Relaxed structures from a DFT study of a free-standing (10-10) film of 6 cation layers cut from wurtzite (P63mc) AlN; 3×2 cell, bare, doped with 1 Y for Al per 92 Å² cell

They can include metastable forms, forms that only their symmetry keeps from distorting, and reference structures, such as a clean host or a free molecule. Many lattices were held, and may come from another functional. Learned potentials proposed many of the starting structures, and made any amorphous part.

A film (71 Al, 72 N and 1 Y atoms), relaxed in r2SCAN+rVV10:
144
Lattice="9.3051 0 0 0 9.939 0 0 0 28.8" pbc="T T F"
N 0 1.861 7.008
N 3.102 1.861 7.008
N 6.203 1.861 7.008
N 0 6.831 7.008
N 3.102 6.831 7.008
N 6.204 6.831 7.008
Al 0 0.112 7.212
Al 3.102 0.112 7.213
Al 6.204 0.112 7.213
Al 0 5.081 7.211
Al 3.102 5.081 7.213
Al 6.203 5.081 7.212
Al 1.551 2.443 7.775
Al 4.653 2.443 7.775
Al 7.754 2.443 7.775
Al 1.551 7.412 7.775
Al 4.653 7.412 7.775
Al 7.754 7.412 7.775
N 1.551 4.34 7.851
N 4.653 4.34 7.852
N 7.755 4.34 7.851
N 1.551 9.309 7.852
N 4.653 9.309 7.853
N 7.754 9.309 7.852
N 1.551 1.882 9.649
N 4.653 1.882 9.649
N 7.755 1.882 9.649
N 1.551 6.851 9.649
N 4.653 6.851 9.649
N 7.755 6.851 9.649
Al 1.55 4.966 9.686
Al 4.653 4.966 9.687
Al 7.755 4.966 9.687
Al 1.55 9.936 9.688
Al 4.653 9.936 9.688
Al 7.755 9.936 9.688
Al 0 2.458 10.529
Al 3.102 2.458 10.528
Al 6.204 2.458 10.528
N 0 4.361 10.544
N 3.102 4.361 10.543
N 6.204 4.361 10.544
Al 0 7.428 10.529
Al 3.102 7.428 10.527
Al 6.204 7.428 10.529
N 0 9.33 10.546
N 3.102 9.331 10.545
N 6.204 9.331 10.545
N 0 1.878 12.333
N 3.102 1.878 12.332
N 6.204 1.878 12.333
Al 0 4.953 12.341
Al 3.102 4.953 12.34
Al 6.204 4.953 12.341
N 0.001 6.848 12.333
N 3.102 6.847 12.33
N 6.204 6.848 12.333
Al 0 9.923 12.343
Al 3.102 9.922 12.342
Al 6.204 9.922 12.343
Al 1.551 2.464 13.224
Al 4.653 2.464 13.223
Al 7.755 2.464 13.224
N 1.551 4.361 13.228
N 4.653 4.361 13.228
N 7.755 4.362 13.229
Al 1.553 7.434 13.224
Al 4.652 7.434 13.223
Al 7.755 7.434 13.225
N 1.552 9.331 13.231
N 4.653 9.331 13.231
N 7.755 9.331 13.233
N 1.552 1.876 15.017
N 4.653 1.876 15.017
N 7.755 1.876 15.019
Al 1.552 4.949 15.021
Al 4.653 4.949 15.021
Al 7.755 4.95 15.023
N 1.555 6.846 15.016
N 4.65 6.846 15.015
N 7.755 6.848 15.019
Al 1.553 9.917 15.026
Al 4.652 9.917 15.026
Al 7.755 9.917 15.028
Al 0.001 2.465 15.905
Al 3.103 2.467 15.904
Al 6.204 2.465 15.905
N 0.001 4.36 15.914
N 3.103 4.361 15.913
N 6.204 4.361 15.914
Al 0.007 7.438 15.905
Al 3.103 7.434 15.914
Al 6.199 7.437 15.905
N 0.003 9.333 15.92
N 3.103 9.33 15.921
N 6.202 9.333 15.92
N 0.001 1.87 17.702
N 3.103 1.87 17.699
N 6.205 1.87 17.703
Al 0.003 4.949 17.713
Al 3.103 4.945 17.714
Al 6.203 4.949 17.713
N 0.016 6.85 17.696
N 3.103 6.842 17.708
N 6.191 6.85 17.695
Al 0.006 9.904 17.728
Al 3.103 9.907 17.726
Al 6.2 9.904 17.727
Al 7.756 7.439 18.529
Al 1.553 2.47 18.555
Al 4.653 2.469 18.555
Al 7.756 2.482 18.551
N 1.553 4.353 18.591
N 4.653 4.353 18.591
N 7.756 4.368 18.599
Al 1.573 7.45 18.6
Al 4.634 7.451 18.6
N 1.558 9.341 18.62
N 4.648 9.341 18.62
N 7.755 9.327 18.608
N 1.564 1.875 20.399
N 4.643 1.875 20.399
N 7.756 1.854 20.386
Al 1.517 4.93 20.435
Al 4.69 4.93 20.435
N 1.484 6.808 20.382
N 4.722 6.808 20.382
N 7.756 6.818 20.361
Al 7.756 4.925 20.476
Al 1.584 9.895 20.49
Al 4.623 9.895 20.49
Al 7.756 9.909 20.475
Al 0.001 2.588 21.027
Al 3.104 2.647 21.039
Al 6.206 2.588 21.027
Al 6.236 7.591 20.969
Al 9.276 7.591 20.969
N 6.21 4.333 21.256
N 9.301 4.333 21.256
N 3.103 4.426 21.264
N 0.006 9.332 21.256
N 6.2 9.332 21.256
N 3.103 9.357 21.329
Y 3.103 7.312 21.792

A film (71 Al, 72 N and 1 Y atoms), relaxed in r2SCAN+rVV10:
144
Lattice="9.3051 0 0 0 9.939 0 0 0 28.4" pbc="T T F"
N 0 1.852 7.029
N 3.103 1.852 7.029
N 6.205 1.852 7.029
N 0 6.82 7.024
N 3.103 6.82 7.025
N 6.205 6.82 7.023
Al 0 0.102 7.231
Al 3.103 0.102 7.231
Al 6.205 0.102 7.23
Al 0 5.071 7.232
Al 3.103 5.071 7.231
Al 6.205 5.071 7.231
Al 1.551 2.433 7.796
Al 4.654 2.433 7.796
Al 7.755 2.433 7.797
Al 1.551 7.402 7.79
Al 4.655 7.402 7.79
Al 7.755 7.402 7.792
N 1.552 4.33 7.871
N 4.654 4.33 7.871
N 7.755 4.33 7.873
N 1.551 9.299 7.869
N 4.654 9.3 7.869
N 7.755 9.299 7.871
N 1.551 1.872 9.67
N 4.654 1.872 9.67
N 7.755 1.872 9.671
Al 1.551 4.956 9.707
Al 4.654 4.956 9.706
Al 7.755 4.956 9.709
N 1.55 6.841 9.663
N 4.656 6.841 9.663
N 7.755 6.841 9.666
Al 1.551 9.926 9.705
Al 4.655 9.926 9.705
Al 7.755 9.926 9.707
Al 3.103 2.448 10.548
Al 0 7.417 10.545
Al 3.103 7.418 10.536
Al 6.205 7.417 10.545
Al 0.001 2.448 10.551
Al 6.204 2.449 10.551
N 0.001 4.351 10.567
N 3.103 4.35 10.563
N 6.204 4.351 10.567
N 0.001 9.321 10.565
N 3.103 9.322 10.561
N 6.205 9.321 10.565
N 0.001 6.839 12.35
N 3.103 6.837 12.333
N 6.205 6.838 12.35
N 0.001 1.869 12.356
N 3.103 1.869 12.353
N 6.205 1.869 12.356
Al 0.002 4.944 12.365
Al 3.103 4.943 12.359
Al 6.204 4.943 12.365
Al 0.001 9.914 12.362
Al 3.103 9.915 12.358
Al 6.205 9.913 12.362
Al 1.553 2.454 13.247
Al 4.653 2.454 13.247
Al 7.755 2.456 13.249
Al 1.56 7.426 13.229
Al 4.646 7.426 13.229
Al 7.755 7.424 13.244
N 1.553 9.324 13.248
N 4.652 9.324 13.248
N 1.554 4.351 13.253
N 4.651 4.351 13.253
N 7.755 4.354 13.255
N 7.755 9.321 13.252
N 1.556 1.866 15.042
N 4.65 1.866 15.043
N 7.756 1.862 15.042
Al 1.555 4.943 15.047
Al 4.651 4.944 15.047
N 1.57 6.838 15.01
N 4.637 6.838 15.01
N 7.756 6.844 15.044
Al 1.556 9.907 15.045
Al 4.65 9.907 15.045
Al 7.756 9.905 15.048
Al 7.756 4.943 15.051
Al 0.002 2.457 15.924
Al 3.103 2.461 15.935
Al 6.204 2.457 15.924
N 0.001 4.34 15.933
N 6.206 4.34 15.933
Al 0.03 7.429 15.906
Al 3.103 7.417 15.937
Al 6.177 7.429 15.906
N 0.005 9.331 15.946
N 3.103 9.314 15.943
N 6.202 9.331 15.946
N 3.103 4.36 15.96
N 0.171 6.764 17.631
N 6.037 6.764 17.632
Al -0.001 0.008 17.744
Al 6.207 0.008 17.744
N 0.002 1.92 17.738
N 3.104 1.855 17.727
N 6.204 1.92 17.738
Al 0.046 4.895 17.738
Al 6.161 4.895 17.738
Al 3.103 9.896 17.74
Al 3.103 4.933 17.775
N 3.104 6.833 17.758
Al 1.566 2.462 18.602
Al 4.641 2.462 18.602
Al 7.756 2.521 18.625
Al 1.573 7.441 18.602
Al 4.634 7.44 18.602
N 1.546 9.326 18.627
N 4.66 9.326 18.627
N 7.756 9.48 18.642
N 1.566 4.334 18.669
N 4.641 4.334 18.669
N 7.756 4.477 18.713
Y 7.756 7.272 18.817
N 1.577 1.809 20.426
N 4.63 1.81 20.427
N 7.756 1.858 20.448
Al 1.536 4.886 20.542
Al 4.67 4.886 20.542
N 1.501 6.799 20.476
N 4.706 6.799 20.476
Al 1.566 9.858 20.49
Al 4.641 9.858 20.491
Al 7.756 9.915 20.51
Al 7.756 4.858 20.798
Al 0.028 2.506 21.102
Al 6.179 2.506 21.103
Al 3.103 2.584 21.077
N 7.756 6.715 21.071
Al 3.104 7.494 21.069
N 3.103 4.333 21.297
Al 0.035 7.558 21.345
Al 6.172 7.558 21.345
N 3.104 9.244 21.266
N 0.005 9.323 21.28
N 6.202 9.322 21.28
N 0.049 4.236 21.377
N 6.158 4.237 21.377

A film (71 Al, 72 N and 1 Y atoms), relaxed in r2SCAN+rVV10:
144
Lattice="9.3051 0 0 0 9.939 0 0 0 28.3" pbc="T T F"
N 0.001 1.852 7.001
N 3.101 1.853 7.005
N 6.201 1.853 7.001
N 0.003 6.821 6.983
N 3.101 6.82 6.991
N 6.199 6.821 6.984
Al 0.001 0.103 7.202
Al 3.101 0.103 7.206
Al 6.201 0.103 7.203
Al 0.001 5.072 7.198
Al 3.101 5.071 7.204
Al 6.201 5.072 7.198
Al 7.754 7.403 7.744
Al 1.55 2.434 7.771
Al 4.652 2.435 7.771
Al 7.754 2.434 7.765
N 1.55 4.331 7.845
N 4.652 4.332 7.845
N 7.754 4.331 7.835
Al 1.551 7.402 7.758
Al 4.651 7.403 7.759
N 1.551 9.3 7.846
N 4.652 9.3 7.846
N 7.754 9.3 7.838
N 1.551 1.874 9.647
N 4.652 1.874 9.647
N 7.754 1.874 9.639
N 1.551 6.843 9.633
N 4.651 6.843 9.634
N 7.754 6.841 9.607
Al 1.549 4.957 9.68
Al 4.653 4.957 9.68
Al 7.754 4.957 9.67
Al 1.551 9.928 9.682
Al 4.651 9.928 9.682
Al 7.754 9.93 9.675
Al 6.205 2.449 10.524
Al 9.302 2.449 10.524
Al 3.101 2.45 10.528
N 3.101 4.356 10.54
N 6.207 4.351 10.535
N 9.301 4.351 10.535
Al 3.101 7.419 10.518
Al 6.213 7.421 10.493
Al 9.295 7.421 10.493
N 3.101 9.322 10.545
N 6.205 9.325 10.537
N 9.303 9.325 10.537
N 3.101 1.864 12.334
N 6.209 1.868 12.331
N 9.298 1.868 12.331
Al 3.101 4.95 12.339
Al 6.209 4.95 12.33
Al 9.298 4.95 12.33
N 6.228 6.842 12.279
N 9.28 6.842 12.279
N 3.101 6.851 12.334
Al 3.101 9.91 12.346
Al 6.208 9.914 12.338
Al 9.299 9.914 12.338
Al 1.546 2.462 13.212
Al 4.656 2.461 13.212
Al 7.754 2.459 13.234
N 1.547 4.344 13.208
N 4.655 4.343 13.208
N 7.754 4.36 13.243
Al 1.505 7.425 13.181
Al 4.697 7.424 13.181
Al 7.754 7.419 13.218
N 1.546 9.332 13.244
N 4.656 9.332 13.244
N 7.754 9.32 13.238
N 1.342 6.755 14.899
N 4.859 6.754 14.899
Al 1.536 0.045 15.029
Al 4.665 0.045 15.029
N 1.536 1.939 15.025
N 4.665 1.939 15.025
N 7.753 1.863 15.03
Al 1.496 4.898 15.008
Al 4.705 4.897 15.008
Al 7.753 4.95 15.044
N 7.753 6.844 15.025
Al 7.753 9.909 15.034
Al 3.1 2.487 15.939
Al 6.219 2.464 15.938
Al 9.287 2.465 15.938
Al 6.243 7.432 15.917
Al 9.264 7.432 15.917
N 0.006 9.333 15.936
N 6.195 9.334 15.936
N 3.1 9.559 15.946
N 6.224 4.343 15.96
N 9.282 4.344 15.96
N 3.101 4.448 15.961
Y 3.101 7.355 15.981
N 6.205 1.861 17.734
N 9.299 1.861 17.733
N 0.011 6.847 17.741
N 6.188 6.847 17.741
Al 6.2 9.897 17.75
Al 9.303 9.898 17.75
Al 3.099 0.031 17.778
N 3.099 1.93 17.761
Al 6.203 4.935 17.76
Al 9.301 4.935 17.76
Al 3.099 4.89 17.856
N 3.099 6.749 18.074
Al 1.527 2.472 18.617
Al 4.67 2.473 18.617
Al 7.752 2.478 18.597
Al 7.752 7.435 18.613
N 1.55 9.331 18.643
N 4.648 9.331 18.643
N 7.752 9.318 18.633
N 1.515 4.341 18.675
N 4.683 4.342 18.675
N 7.752 4.367 18.651
Al 1.521 7.438 18.711
Al 4.677 7.438 18.711
N 1.547 1.839 20.446
N 4.651 1.839 20.446
N 7.752 1.845 20.423
Al 7.751 4.909 20.538
N 1.512 6.812 20.542
N 4.685 6.812 20.542
N 7.751 6.815 20.462
Al 1.548 9.886 20.526
Al 4.649 9.886 20.525
Al 7.751 9.894 20.501
Al 1.532 4.914 20.555
Al 4.666 4.914 20.555
Al 3.099 2.585 21.077
Al 6.206 2.571 21.089
Al 9.298 2.572 21.09
Al 3.098 7.539 21.116
Al 6.224 7.569 21.146
Al 9.278 7.569 21.146
N 3.099 4.332 21.29
N 6.21 4.316 21.317
N 9.292 4.316 21.317
N 3.099 9.295 21.283
N 6.209 9.324 21.292
N 9.293 9.324 21.292

A film (71 Al, 72 N and 1 Y atoms), relaxed in r2SCAN+rVV10:
144
Lattice="9.3051 0 0 0 9.939 0 0 0 28.4" pbc="T T F"
N 0 1.849 7.008
N 3.105 1.85 7.066
N 6.2 1.85 7.066
N 0 6.823 7.073
N 3.103 6.821 7.088
N 6.203 6.821 7.088
Al 0 0.103 7.258
Al 3.101 0.101 7.282
Al 6.204 0.101 7.282
Al 0 5.075 7.277
Al 3.103 5.072 7.291
Al 6.203 5.072 7.291
Al 1.539 2.431 7.803
Al 4.653 2.432 7.838
Al 7.767 2.431 7.803
Al 1.548 7.403 7.846
Al 7.758 7.403 7.846
N 1.548 4.33 7.919
N 4.653 4.328 7.932
N 7.757 4.329 7.919
Al 4.653 7.403 7.855
N 1.545 9.3 7.915
N 4.652 9.301 7.925
N 7.76 9.3 7.915
N 1.522 1.873 9.658
N 4.653 1.882 9.727
N 7.783 1.872 9.658
N 1.544 6.837 9.724
N 4.653 6.831 9.731
N 7.762 6.837 9.724
Al 1.543 9.929 9.748
Al 7.762 9.929 9.748
Al 4.653 4.947 9.771
Al 1.545 4.953 9.761
Al 7.761 4.953 9.761
Al 4.653 9.93 9.76
Al 0 2.44 10.593
Al 3.053 2.443 10.553
Al 6.252 2.443 10.553
N 0 4.346 10.631
N 3.096 4.356 10.637
N 6.21 4.356 10.637
Al 0 7.418 10.616
Al 3.097 7.422 10.591
Al 6.208 7.422 10.591
N 0 9.325 10.634
N 3.097 9.308 10.594
N 6.208 9.308 10.594
N 2.887 1.777 12.281
N 6.419 1.777 12.281
N 0 1.872 12.409
Al 0 4.94 12.43
Al 3.085 5.02 12.423
Al 6.22 5.02 12.423
N 0 6.83 12.423
N 3.086 6.909 12.415
N 6.22 6.909 12.415
Al 0 9.921 12.436
Al 3.046 9.863 12.398
Al 6.26 9.863 12.398
Y 4.653 2.388 13.343
Al 1.509 2.454 13.306
Al 7.796 2.454 13.306
N 1.559 4.36 13.329
N 7.747 4.36 13.328
N 4.653 4.594 13.335
Al 1.533 7.427 13.335
Al 4.653 7.447 13.33
Al 7.773 7.427 13.335
N 1.528 9.308 13.35
N 7.778 9.308 13.35
N 4.653 9.408 13.34
N 1.563 1.877 15.126
N 7.743 1.877 15.126
Al 1.552 4.932 15.134
Al 7.753 4.932 15.134
N 1.548 6.829 15.129
N 7.758 6.829 15.129
Al 1.549 9.909 15.138
Al 7.756 9.909 15.138
Al 4.653 5.011 15.159
N 4.653 6.904 15.152
Al 4.653 9.861 15.216
N 4.653 1.775 15.422
Al 0 2.455 16.029
N 0 4.347 16.031
N 3.107 4.358 16.038
N 6.199 4.358 16.038
Al 0 7.429 16.024
Al 3.083 7.43 16.042
Al 6.223 7.43 16.041
N 0 9.328 16.04
Al 3.082 2.453 16.112
Al 6.223 2.453 16.112
N 3.072 9.308 16.062
N 6.234 9.308 16.062
N 0 1.865 17.833
Al 0 4.931 17.839
N 0.001 6.834 17.822
N 3.099 6.83 17.835
N 6.207 6.829 17.835
N 3.075 1.865 17.897
N 6.231 1.865 17.897
Al 3.1 4.929 17.853
Al 6.206 4.929 17.853
Al 0 9.898 17.851
Al 3.091 9.902 17.866
Al 6.214 9.902 17.866
Al 1.531 2.472 18.727
Al 4.653 2.462 18.713
Al 7.774 2.472 18.727
N 4.653 4.35 18.728
N 1.544 4.356 18.732
N 7.762 4.357 18.732
Al 1.547 7.436 18.693
Al 4.653 7.438 18.688
Al 7.759 7.436 18.693
N 1.543 9.319 18.743
N 4.653 9.325 18.73
N 7.763 9.319 18.743
N 4.653 1.839 20.55
N 1.55 6.81 20.526
N 4.653 6.81 20.522
N 7.756 6.81 20.527
N 1.54 1.841 20.56
N 7.765 1.841 20.56
Al 1.55 4.916 20.606
Al 4.653 4.913 20.601
Al 7.756 4.916 20.606
Al 1.546 9.88 20.619
Al 4.653 9.881 20.611
Al 7.76 9.88 20.619
Al 0 2.589 21.209
Al 3.1 2.582 21.18
Al 6.205 2.581 21.18
Al 0 7.547 21.174
Al 3.102 7.549 21.164
Al 6.204 7.549 21.164
N 0 4.342 21.383
N 3.102 4.333 21.369
N 6.204 4.333 21.369
N 0 9.293 21.392
N 3.102 9.297 21.375
N 6.204 9.297 21.375
